Calculated properties

## NbWS2Se2 (P3m1, #156)
optB88-vdW results
electronic density of states near the Fermi level (within about 0.4 eV): 0.389 states/eV per atom

## AuSb2 (Pa-3, #205)
r²SCAN+rVV10 results
electronic density of states near the Fermi level (within about 0.4 eV): 0.383 states/eV per atom

## Zr5CN4 (R-3m, #166)
LAK results
electronic density of states near the Fermi level (within about 0.4 eV): 0.285 states/eV per atom

## HfZrTi2N4 (I4/mmm, #139), Hf-site Pb, 1 in every 4 substituted
r²SCAN results
electronic density of states near the Fermi level (within about 0.4 eV): 0.381 states/eV per atom

## NbWCrN3 (P3m1, #156), Nb-site Sb (site 1 of 2), 25% Sb-doped
r²SCAN results
electronic density of states near the Fermi level (within about 0.4 eV): 0.339 states/eV per atom
spin polarization P close to the Fermi level: 4.34 %
net μ_spin per cell: 9.428 Bohr magnetons
largest local magnetic moment (spin contribution): 2.324 Bohr magnetons

## Al4Zr2C5 (R-3m, #166), Al-site Cd (site 2 of 2), 8.33% Cd-doped
r²SCAN results
electronic density of states near the Fermi level (within about 0.4 eV): 0.174 states/eV per atom

## CuNi2O4 (Fd-3m, #227)
GGA-PBE results
electronic density of states near the Fermi level (within about 0.4 eV): 0.521 states/eV per atom
spin polarization P close to the Fermi level: 62.28 %
largest local magnetic moment (spin contribution): 0.421 Bohr magnetons

## delta-WN
GGA-PBE results
electronic density of states near the Fermi level (within about 0.4 eV): 0.504 states/eV per atom